DFT results

Crystal; Space group; System; Functional; Remark; Total spin moment per cell [μB]; Maximum atom-resolved spin moment [μB]
β-CoSO4; -; neutral vacant oxygen site (1-fold site), 48-atom cell; r2SCAN; not the ground state; 24; 2.648
Al5Sb3Te3; Pm; substitutional phosphorus impurity at the tellurium site (2-fold site), 1 in 9; vdW-DF2; -; 1; 0.676
polar orthorhombic ZrO2; -; substitutional hydrogen impurity at the oxygen site (4-fold site), 6.25% H; LDA; doubtful: the moment doesn't fit the electron count, so bands are partly filled on this k-mesh; 0.589; 0.090
X1-La2SiO5; -; substitutional calcium impurity at the lanthanum site (8-fold site), 1 in 8; PBEsol; doubtful: the moment doesn't fit the electron count, so bands are partly filled on this k-mesh; 0.895; 0.164